* Al3Hf (space group #139), isolated 1.17 nm thick (112) slab, D0₂₂ structure, 5 atomic layers: PBEsol + non-self-consistent spin-orbit coupling on rescaled r²SCAN geometries N(E_F) 0.413 states/(eV atom)
* Re (space group #194), freestanding NW (wire axis ∥ [0001], D = 1 nm), 24-atom repeat unit: PBEsol on rescaled r²SCAN geometries N(E_F) 1.24 states/(eV atom)
* CuAl2 (space group #140), randomly distributed substitutional P on Al sites, c = 2.9/100 per lattice site, or 4% relative to Al sites only: GGA-PBEsol N(E_F) 0.33 states/(eV atom)
* TiSi2 (space group #70), randomly distributed substitutional F on Si sites, c = 2.9/100 per lattice site, or 4% relative to Si sites only: LDA on PBEsol geometries N(E_F) 0.38 states/(eV atom)
* Cu3Al (space group #59), isolated 0.45 nm thick (001) slab, a shorter than b, 4 atomic layers, Al/Cu-terminated on both faces, cut 0.77 Å above the next Cu layer: PBEsol on rescaled r²SCAN geometries N(E_F) 0.407 states/(eV atom)
* Nb3Al (space group #223), isolated 0.98 nm thick (100) slab, 7 atomic planes, Al/Nb termination top and bottom: RPBE on rescaled r²SCAN geometries (remark: functionals differ widely on its moments) N(E_F) 1.33 states/(eV atom)
* PdSi (space group Pnma), free-standing 0.97 nm diameter [100] nanowire, 28 atoms per repeat, as Pd14Si14: PBEsol on rescaled r²SCAN geometries (remark: partly reconstructed from the ideal cut) N(E_F) 0.191 states/(eV atom)
* Cu2Al3 (space group #164), freestanding NW (wire axis ∥ [10-10], D = 0.48 nm), wire stoichiometry Al5Cu4, 9 atoms in the 1D unit cell: RPBE on rescaled r²SCAN geometries (remark: partly reconstructed from the ideal cut) N(E_F) 0.289 states/(eV atom)
* MoP (space group #187), isolated 1.13 nm thick (11-20) slab, 7 atomic layers thick, top surface covered by an ordered chlorine overlayer at 5.6 atoms nm⁻²: PBEsol on rescaled r²SCAN geometries (remark: functionals differ widely on its moments) density of states at the Fermi energy per conductor atom 0.839 states/(eV atom)
* W (space group #229), isolated 1.12 nm thick (110) slab, 5 atomic layers thick, top surface covered by an ordered chlorine overlayer at 7 atoms nm⁻²: r2SCAN meta-GGA density of states at the Fermi energy per conductor atom 0.573 states/(eV atom)
* CoSi2 (space group #225), randomly distributed substitutional Sn on Si sites, c = 5.8/100 per lattice site, or 9% relative to Si sites only: GGA-PBEsol N(E_F) 0.34 states/(eV atom)
* VSi2 (space group P6222), randomly placed Si vacancies, 5.8 per 100 lattice sites, or 9% of the Si sites, begun with parallel moments: r²SCAN on PBEsol geometries (remark: this functional tends to overestimate metals' moments) N(E_F) 0.47 states/(eV atom)